Calculated properties

| Compound | Symmetry | Case | Method | Remark | Result |
|---|---|---|---|---|---|
| amorphous Ga2O3 | - | O atom (neighbours Ga at 1.83 Å (which has 5 O), Ga at 1.92 Å (5 O), Ga at 1.93 Å (5 O); 2.35 Å from the defect) at interstitial H (charge -1; as H on metal; nearest metals Ga at 1.6 Å, Ga at 2.0 Å, Ga at 2.7 Å, Ga at 2.9 Å and Ga at 2.9 Å) | r2SCAN ΔSCF | not checked against measurements; a learned potential made the glass; usually not the lowest form at this charge; without the cell's charged background, about 0.2 eV higher per unit of positive charge | core-electron binding energy shift ΔCEBE of O 1s from the O mean in the defect-free film -0.72 eV |
| α-cristobalite SiO2(101) surface with 4.9 OCH3 groups per nm² | - | surface O atom (bonded to C and Si, and to Al of the adsorbate; 0.9 Å below the adsorbate-free surface's top heavy atom) beside reacted AlMe3 (split into C2H6Al (on O) and C2H6 (with CH3 from the slab, with no bond to the surface)), surface concentration Γ = 0.61 nm⁻² | PBEsol ΔSCF on r2SCAN+rVV10 geometries | its lab check passed, but had no case like this; other products may be lower | O 1s BE (vs. E_vac of the adsorbate-free surface, one-point calibration to experiment) 538.29 eV; ΔBE(O 1s) vs. the substrate peak 1.43 eV |
| HfO2 | No. 29 | La_{Hf}-H_{i} complex, charge +1, spin 1/2, about C1 symmetry, nucleus: Hf with 7 O at 2.02 to 2.26 Å, 4.02 Å from the atom with the most spin | HSE06 hybrid DFT | a lower, rearranged state exists; the electron may be partly the host's own | spin-up minus spin-down electron count in the atom's Voronoi cell 0.007 electrons; spin-up minus spin-down p occupation in the atom's PAW sphere 0.002 electrons; integrated d spin density inside the atomic PAW sphere 0.003 electrons |
| MoO2Cl2 on the rutile GeO2 (110) surface, bare | - | molecular adsorption, coverage 0.93 nm⁻² | r2SCAN+rVV10 | - | surface preparation energy (distortion to the adsorption geometry) 1.18 eV; adsorbate contribution to the deformation energy 1.76 eV; adsorbate-slab interaction energy, excluding deformation energies -4.60 eV; E_ads,nl (nonlocal dispersion part of the adsorption energy) -0.45 eV; ΔZPE_ads 0.04 eV; ω_max of the adsorbate (harmonic) 1053 cm⁻¹ |
| Si3Ge:Cd (P-4m2, [Cd] = 7.5×10²⁰ cm⁻³, 6.25% of Ge sites) | - | ordered alloy supercell, periodic charge-neutral doping, pristine r2SCAN lattice constants, SOC not included | HSE06 on r2SCAN geometries | not checked against measurements; its carriers are neither clearly free nor bound; the valence band edge is ill-defined | computed centre of gravity of the lowest minority-spin impurity band in the gap above the valence-band edge 0.14 eV; computed minimum energy of the lowest spin-minority impurity band in the band gap, measured from the valence band maximum 0.02 eV; computed upper edge of the lowest impurity band for minority spin in the forbidden gap relative to the valence-band top 0.54 eV; filling of the lowest minority-spin dopant-induced band in the energy gap 58 %; Cd-projected weight of the lowest spin-minority gap impurity band 17 %; proportion of the lowest in-gap impurity band localised on the neighbours of Cd (minority spin) 28 % |
| Si(110) surface with all other sites capped by H | - | band of the bend of SiH bonded to three Si (8 modes per cell) at the reacting site after the step SiCl4(g) → SiCl3* + Cl* (at two bonded surface atoms (bare Si and bare Si)), lateral cell size 1.3 nm² | r2SCAN+rVV10 | the product may have lower forms | min. harmonic freq. in the band 600 cm⁻¹; harmonic frequency ω of the band's highest-frequency mode 663 cm⁻¹ |
| a-In-Zn-O (cation ratio In:Zn = 2:1) | - | Zn atom (bonded to 4 O; to 5 O without the defect; 2.35 Å from the defect) at an O vacancy holding two H (charge 0; as two H on metals; the missing O was bonded to 1 In and 2 Zn; nearest metals Zn at 2.0 Å, In at 2.1 Å, Zn at 2.3 Å, In at 3.4 Å and In at 3.4 Å) | r2SCAN meta-GGA | such values missed their lab check; a learned potential made the glass | ⁶⁷Zn C_Q 35.9 MHz; asymmetry parameter η of the electric field gradient tensor 0.58 |
| C_i near the interface of nitrided SiO2 with polar-face 4H-SiC | - | 1.8 Å into the amorphous SiO2 from interface 1, the Si face, (0001), of 4H-SiC against nitrided SiO2, bonded to 1 C + 1 H at charge +2, bonded to 1 C + 2 Si at charge -2 | HSE06 hybrid DFT | one site in one model; one charge is only metastable; the defect moves or rebonds away from this site; this method missed its lab check; includes rebonding | optical transition level for charge -1 → 0 above EV of 4H-SiC 1.17 eV; reorganization energy in the final charge state, q = -1 → 0 2.06 eV; configuration-coordinate difference ΔQ between the 0 and -1 charge states 19.4 amu^½ Å |
| a-In-Ga-O (cation ratio In:Ga = 2:1) | - | O atom (bonded to 2 In and 1 Ga; to 3 In and 1 Ga without the defect; 3.40 Å from the defect) at an O vacancy (charge 0; the missing O was bonded to 4 In; nearest metals In at 1.6 Å, In at 2.2 Å, In at 2.2 Å, In at 2.6 Å and In at 3.6 Å) | HSE06 on r2SCAN geometries | such values missed their lab check; a learned potential made the glass | nuclear quadrupole coupling constant C_Q of ¹⁷O 3.99 MHz |
| clean Rh(111) | - | band of the antisymmetric deformation of CH3 bonded to three Rh (2 modes per cell) at the reacting site after the step InMe3 → InMe2* + Me*, lateral cell size 1.0 nm² | r2SCAN+rVV10 | such values missed their lab check in r2SCAN+rVV10; the product may have lower forms | intensity-weighted band centre (harmonic) 1302 cm⁻¹; harmonic freq. (deuterated, H → D) 947 cm⁻¹ |
| monoclinic O2Zr | - | Hf_{Zr}-O_{i} complex, charge +1, spin 1/2, about C1 symmetry, nucleus: Zr with 8 O at 2.07 to 2.58 Å, 2.58 Å from the atom with the most spin | HSE06 hybrid DFT | this charge is never the stable one | ⁹¹Zr quadrupole coupling constant CQ -26.9 MHz; ηQ 0.14; spin-up minus spin-down electron count in the atom's Voronoi cell -0.004 electrons; atomic s spin population ρs (PAW sphere) -0.001 electrons; integrated d spin density inside the atomic PAW sphere -0.003 electrons |
| a-ZrF4 | - | reaction Zr(C2H5)2* + 2 F* → Zr vacancy + ZrF2(C2H5)2(g) at a top Zr atom (originally bonded to 6 F), lateral cell area of 1.39 nm² | HSE06-D3(BJ)//r2SCAN+rVV10 | not checked against measurements; one site of one small amorphous model | E_des of the etch product 2.95 eV |
| Pca21 ZrO2(001) capacitor with NiO2-terminated LaNiO3(001) electrodes under short-circuit boundary conditions | - | film of 8 cation planes, cubic perovskite LaNiO3 strained to match the film, sharp interfaces with a single domain, polarization referenced to cubic fluorite | spin-polarized r2SCAN+rVV10 on geometries relaxed without spin | the same calculation in HSE06 missed its lab check; the electrode is strained by up to 5.7%; an electrode reconstructed; sensitive to spin; carriers spilled into the film in r2SCAN+rVV10, so barriers and fields reflect a pinned band edge, not the interface | p-type Schottky barrier with polarisation pointing away from the interface 0.10 eV; hole barrier height for polarization directed toward the interface 0.17 eV |
| clean Ru(0001) | - | band of the wag of H bonded to B and Ru (the lower in wavenumber of 2 such; one mode per cell) at the reacting site after the step BH3 → BH2* + H*, lateral cell size 1.0 nm² | DFT (PBEsol) | not checked against measurements; the product may have lower forms | IR intensity per cell with the field normal to the surface 0.0 km/mol |
| a single Sb adatom on monolayer WSe2 | - | - | r2SCAN+rVV10 | - | d_min(adatom–Se) at the lowest-energy adsorption site 3.60 Å; vertical adatom height in the most favourable adsorption site, referenced to the clean surface's outermost atom 3.08 Å; Bader charge in the most favourable adsorption site 0.05 e; abs(ms) of the adatom from Hirshfeld partitioning, lowest-energy adsorption site 2.66 Bohr magnetons |
| reaction Cu(P(CH3)3)(acac)* → Cu(P(CH3)3)* + acac* on Al-terminated θ-CuAl2(001) precovered with 1.6 acac per nm² | - | 1.83 nm² cell, acac: acetylacetonate | optB88-vdW//rev-vdW-DF2 | the same calculation in rev-vdW-DF2 missed its lab check on clean surfaces' barriers; the layer rearranges into a higher form than its reference, and a lower one may exist; only an estimate, as no saddle converged; the clean surface's value is doubtful | difference in gas-referenced transition-state energy between the covered and clean surfaces (covered − clean) -0.07 eV |
| HfO4Zr | No. 7 | F_{O}-Sc_{Hf} complex, polar orthorhombic phase, Hf and Zr in alternate (001) planes, charge -1, spin 1/2, on the O site with 2 Hf and 1 Zr at a mean 2.11 Å, about C1 symmetry, nucleus: Zr with 7 O at 2.02 to 2.30 Å, 3.52 Å from the atom with the most spin | PBEsol on HSE06 geometries | - | spin-up minus spin-down electron count in the atom's Voronoi cell 0.007 electrons |
| excess Ga atom in non-crystalline Ga2O3 | - | charge state q = +3, electron chemical potential at midgap, average over the cells' most stable sites | HSE06 on r2SCAN geometries | not checked against measurements; a learned potential made the glass | incorporation energy relative to an isolated Ga atom -6.20 eV |
| amorphous mixed oxide of indium, gallium and zinc in the atomic proportions 1:4:1 | - | O atom (bonded to 3 Ga; 3.04 Å from the defect) at an O vacancy holding one H (charge +1; as H on metal; the missing O was bonded to 1 In and 3 Ga; nearest metals Ga at 1.9 Å, Ga at 2.1 Å, Ga at 2.5 Å, In at 2.5 Å and Ga at 3.2 Å) | HSE06 on r2SCAN geometries | such values missed their lab check; a learned potential made the glass | nuclear quadrupole coupling constant C_Q of ¹⁷O 6.31 MHz |
| MgO | - | Sc_{Mg}-Sc_{Mg} complex, most stable configuration of each charge state | HSE06 hybrid DFT | the supercell may bias an open shell's anisotropy; not checked against measurements | (dE_f/dε_∥)_min over orientations, (001) biaxial strain, tension positive, q = 0 -156 meV/%; (dE_f/dε_∥)_max over orientations, (001) biaxial strain, tension positive, q = 0 -147 meV/%; rate of change of the formation energy with uniaxial-stress tensile strain along [110], q = 0, lowest value over orientations -112 meV/%; dE_f/dε for uniaxial stress ∥ [110] (ε > 0 in tension, q = 0, max. over orientations) -29 meV/% |
| AlGaSb2 | No. 115 | point defect Y_{Al}, ordered phase of the alloy, optimal growth conditions for incorporation, chemical potentials of -2.4 eV (Y) and -0.06 eV (Al) relative to their elemental references | r2SCAN+rVV10 with HSE06 band edges | not checked against measurements | E_f(q = +2, EF = E_VBM) 3.02 eV; E_f(q = 0, EF = E_VBM) 2.28 eV; E_f(q = -1, EF = E_VBM) 3.72 eV; E_f(q = -2, EF = E_VBM) 5.33 eV; defect formation energy at mid-gap 2.28 eV |
| α-Al2O3 | - | Mg_{Al}-Y_{Al} complex, charge -1, atom: Mg with 6 O at 1.92 to 2.11 Å, part of the defect | r2SCAN ΔSCF | such values missed their lab check, which had only other elements; the frozen core may make Mg's shifts 10 to 20% too large | Mg 2p XPS chemical shift vs. Mg on the Al site (q = -1) 0.03 eV; initial-state component of the Mg 2p XPS chemical shift, referenced to magnesium substituting for aluminum in the -1 charge state 0.05 eV; final-state screening term in ΔEB(Mg 2p) relative to Mg_Al(q = -1) -0.02 eV |
| ligand redistribution TiF4(g) + SnCl4(g) → TiClF3(g) + SnCl3F(g) | - | - | PW6B95-D3(BJ)//ωB97X-D3(BJ) | not checked against measurements | enthalpy change from reactants to products at 298 K 57.7 kJ/mol |
| intermediate in the gas-phase reaction RuF5 + Si2Cl6 → Ru(SiCl3)F4 + SiCl3F | - | S = 3/2, reacting bonds limited to Ru-F (old) and Si-F (new) | ωB97X-D3(BJ) | - | entropy difference ΔS vs. free reactants (298 K, 1 bar) -152.3 J/(mol K); d(Ru–Cl) of the additional bond between the reactants 2.49 Å; Ru-Cl MBO (additional reactant–reactant bond) 0.48; Hirshfeld charge of the first reactant fragment -0.43 e; α minus β electron population on the first reactant's atoms 2.05 |